Simulation summary

Ti substituting for Na in Na (space group Im-3m) (1 in 32) was studied in PET-OMat-S (machine-learned potential), where its substitution energy E$_{sub}$ equals 2.8 eV.
Within DFT (r2SCAN), $\mathrm{Cu_{Mg}}$ (4-fold site) in Mg$_{2}$Ge$_{3}$O$_{8}$ (space group P6$_{3}$mc, No. 186) (substitution level 1/4) is found to have a substitution energy E$_{sub}$ of 5.3 eV.
Within hybrid DFT (HSE06), In substituting for Y in Y3BiO6 (space group R-3) (1 in 12) is found to have a substitution energy E$_{sub}$ of 5.6 eV.
Within hybrid DFT (HSE06), $\mathrm{In_{Cd}}$ in ordered Cd$_{0.2}$Hg$_{0.4}$Zn$_{0.4}$S (space group R3m, No. 160) (substitution level 1/4) is found to have a substitution energy E$_{sub}$ of 0.9 eV.
$\mathrm{Ge_{Hg}}$ in HgTe (space group F$\bar{4}$3m, No. 216) (substitution level 1/16) was studied in r²SCAN+rVV10, where its substitution energy E$_{sub}$ equals 1.1 eV.
Within DFT-PBEsol, $\mathrm{Li_{Cu}}$ (site 9 of 10) in AgCu$_{19}$ (space group P$\bar{1}$, No. 2) (substitution level 1/38) is found to have a substitution energy E$_{sub}$ of -0.1 eV.
Li substituting for Cu in ZrRh2Cu (space group Fm-3m) (1 in 8) was studied in DFT-PBEsol, where its substitution energy E$_{sub}$ equals -0.5 eV.
$\mathrm{Li_{Ta}}$ in fergusonite LuTaO$_{4}$ (space group C2/c, No. 15) (substitution level 1/4) was studied in DFT-PBEsol, where its substitution energy E$_{sub}$ equals 12.2 eV.
$\mathrm{Co_{Mn}}$ in Mn$_{2}$IrN (space group P$\bar{6}$m2, No. 187) (substitution level 1/18) was studied in DFT (r2SCAN), where its substitution energy E$_{sub}$ equals 0.7 eV.
Within DFT-PBEsol, $\mathrm{Mn_{Hg}}$ in wurtzite-stannite Cu$_{2}$HgSiS$_{4}$ (substitution level 1/4) is found to have a substitution energy E$_{sub}$ of -0.5 eV.
Zn substituting for Ga (site 1 of 2) in Sr3GaSb3 (space group P21/c) (1 in 8) was studied in MACE-MPA-0 (machine-learned potential), where its substitution energy E$_{sub}$ equals 0.0 eV.
La substituting for Y in YPtSn (space group P31m) (1 in 9) was studied in DFT (r2SCAN), where its substitution energy E$_{sub}$ equals 0.2 eV.
Within PET-OMAD-S (machine-learned potential), Sn substituting for Sb (site 7 of 8) in In3AlSb4 (space group Cm) (1 in 16) is found to have a substitution energy E$_{sub}$ of 0.7 eV.
$\mathrm{Se_{Zn}}$ in chalcopyrite ZnGeP$_{2}$ (space group I$\bar{4}$2d, No. 122) (substitution level 1/8) was studied in DFT (r2SCAN), where its substitution energy E$_{sub}$ equals 3.2 eV.
Within GAM, $\mathrm{Y_{Ca}}$ (site 1 of 2) in ordered CaIn$_{0.5}$Ga$_{0.5}$N (space group P4mm, No. 99) (substitution level 1/8) is found to have a substitution energy E$_{sub}$ of -1.1 eV.
Within DFT-PBEsol, $\mathrm{Te_{Cl}}$ in BaH$_{2}$O$_{7}$Cl$_{2}$ (space group C2/c, No. 15) (substitution level 1/4) is found to have a substitution energy E$_{sub}$ of -1.5 eV.
Within DFT (LDA), Li substituting for In in InSiTe3 (space group P-31m) (1 in 6) (remark: doubtful: it includes the strain energy of another functional's geometry) is found to have a substitution energy E$_{sub}$ of 0.0 eV.
Within WC, $\mathrm{S_{O}}$ in NbO (space group Pm$\bar{3}$m, No. 221) (substitution level 1/12) (remark: doubtful: it includes the strain energy of another functional's geometry) is found to have a substitution energy E$_{sub}$ of 4.2 eV.
$\mathrm{S_{N}}$ in B$_{5}$N$_{4}$P (space group I$\bar{4}$, No. 82) (substitution level 1/16) was studied in hybrid DFT (HSE06) (remark: doubtful: it includes the strain energy of another functional's geometry), where its substitution energy E$_{sub}$ equals 5.4 eV.
Within mBEEF, $\mathrm{Bi_{Se}}$ in ordered Cd$_{0.25}$Hg$_{0.75}$Se (space group I$\bar{4}$2m, No. 121) (substitution level 1/16) (remark: doubtful: it includes the strain energy of another functional's geometry) is found to have a substitution energy E$_{sub}$ of 1.4 eV.
I substituting for Se in GeSe2 (space group I-42d) (1 in 32) was studied in r²SCAN+rVV10 (remark: doubtful: it includes the strain energy of another functional's geometry), where its substitution energy E$_{sub}$ equals 1.1 eV.
Within PET-MAD-S 1.6+D3(BJ) (machine-learned potential), $\mathrm{Pb_{Ga}}$ (next to 4 Sb) in ordered Ga$_{0.75}$Al$_{0.25}$As$_{0.25}$Sb$_{0.75}$ (space group Pmm2, No. 25) (substitution level 1/12) is found to have a substitution energy E$_{sub}$ of 1.2 eV.
Within DFT (r2SCAN), $\mathrm{Ti_{Zr}}$ in Zr$_{2}$AgSe$_{4}$ (space group I4$_{1}$/amd, No. 141) (substitution level 1/8) is found to have a substitution energy E$_{sub}$ of 0.6 eV.
Within DFT-PBEsol, $\mathrm{Nb_{U}}$ in UNi$_{2}$Ge$_{2}$ (space group I4/mmm, No. 139) (substitution level 1/6) is found to have a substitution energy E$_{sub}$ of 0.8 eV.
$\mathrm{Ge_{As}}$ in LiSeAsS (space group Cm, No. 8) (substitution level 1/8) was studied in PET-MAD-S 1.6 (machine-learned potential) (remark: doubtful: the cell's symmetry or starting geometry may have kept it from a lower structure), where its substitution energy E$_{sub}$ equals -0.2 eV.
Substitutional potassium on the rubidium site in MnRb2Se2 (space group #72) (1 out of 12) was studied in MACE-MPA-0 (machine-learned potential) (remark: not the ground state), where its substitution energy E$_{sub}$ equals 0.0 eV.
Within r²SCAN+rVV10, $\mathrm{Ge_{Al}}$ in ordered CuIn$_{0.5}$Al$_{0.5}$O$_{2}$ (space group Imm2, No. 44) (substitution level 1/4) is found to have a substitution energy E$_{sub}$ of 5.3 eV.
Si substituting for C in CrHfCN (space group P4/mmm) (1 in 8) was studied in DFT-PBEsol, where its substitution energy E$_{sub}$ equals 3.7 eV.
$\mathrm{Au_{Cu}}$ in BaCu$_{2}$Al$_{3}$ (space group Cmcm, No. 63) (substitution level 1/8) was studied in DFT-PBEsol, where its substitution energy E$_{sub}$ equals -0.7 eV.
Within hybrid DFT (HSE06), As substituting for N (next to 4 Sc and 2 Y) in Y2Sc3InN6 (space group P2/m) (1 in 12) (remark: doubtful: it includes the strain energy of another functional's geometry) is found to have a substitution energy E$_{sub}$ of 3.4 eV.
Within DFT-PBEsol, $\mathrm{Y_{Gd}}$ in GdLa$_{3}$O (space group Cmmm, No. 65) (substitution level 1/6) is found to have a substitution energy E$_{sub}$ of 0.0 eV.
Co substituting for Be in zinc-blende BeS (space group F-43m) (1 in 27) was studied in PET-OMat-S (machine-learned potential), where its substitution energy E$_{sub}$ equals 2.2 eV.